Calculations on cubic F$_{2}$Sr (Fm$\bar{3}$m, cubic) with LDA yield a theoretical smallest direct gap of 7.087 eV.